Calculated properties

Crystal; Space group; Method; Unit-cell edge length a [Å]; Lattice parameter c [Å]
Li2Ga2SiGe; P-4m2; r2SCAN meta-GGA; 4.158; 5.888